First-principles data

[r2SCAN + T-matrix] 3C-SiC (F-43m), interstitial Co, charge +1, 2 unpaired electrons (remark: not checked against measurements; the defect's scattering is probably a little low; a charged defect's resonance can depend on the cell's size; leaves out scattering by the defect's spin or reorientation): lowest phonon scattering resonance frequency (sharp or broad) from phase-shift analysis = 4.0 THz
[HSE06 (partly with r2SCAN force constants) + T-matrix] ZnInGaO4 (R3m), As on Zn's site, ordered model, charge +1 (remark: not checked against measurements; the defect's scattering is probably a little low; a charged defect's resonance can depend on the cell's size; the real, disordered material conducts heat much less well): lowest phonon scattering resonance frequency (sharp or broad) from phase-shift analysis = 1.9 THz